DFT results

We ran r²SCAN+rVV10 on Br2Cl6Ru (P-1, triclinic) (remark: the magnetic order is undecided) and found that its magnetic moment is 0.00 μB/atom.
We ran r²SCAN+U on FeO4Zn2 (C2/c, monoclinic) and found that its magnetic moment is 0.00 μB/atom.
We ran r2SCAN meta-GGA on SrReO4Cl (Pmn21) and found that its magnetic moment is 0.00 μB/atom.
We ran r2SCAN meta-GGA on Bi11Cd6Mg9Pm (Pm, monoclinic) (remark: 4f moments left out) and found that its magnetic moment is 0.00 μB/atom.
We ran DFT (PBE) on GeMnRh (Pnma, orthorhombic) and found that its magnetic moment is 1.21 μB/atom.
When Ta5OsB4 (P4/mnc) is calculated with DFT (PBE), the magnetic moment is 0.00 μB/atom.
We ran HSE06 hybrid DFT on B-type O3Sc2 (C2/m, monoclinic) and found that its magnetic moment is 0.00 μB/atom.
We ran r2SCAN meta-GGA on Br3CsSi (R3m, rhombohedral) and found that its magnetic moment is 0.00 μB/atom.
We ran r2SCAN meta-GGA on BaMgSn (P4/nmm) and found that its magnetic moment is 0.00 μB/atom.
We ran r²SCAN+rVV10 on O8U3 (P-62m, hexagonal) and found that its magnetic moment is 0.00 μB/atom.
We ran r2SCAN meta-GGA on Lu3P3Pd2Pt (Amm2, orthorhombic) and found that its magnetic moment is 0.00 μB/atom.
We ran r2SCAN meta-GGA on Ge2KNi2 (I4/mmm, tetragonal) and found that its magnetic moment is 0.00 μB/atom.